Calculated properties

Formula  Method  Remark  Average Born effective charge of As [e]  Average Born effective charge of Sb [e]  Average Born effective charge of Se [e]  Average Born effective charge of Te [e]
amorphous Sb31As12Se52Te5  r2SCAN+rVV10  a learned potential made the glass  1.30  3.08  -1.98  -1.58